Computed values

| compound | symmetry | method | density of states within about 0.4 eV of the Fermi level [states/eV per atom] |
|---|---|---|---|
| Al<sub>2</sub>CoTi<sub>2</sub> | I4mm | HSE06 | 0.449 |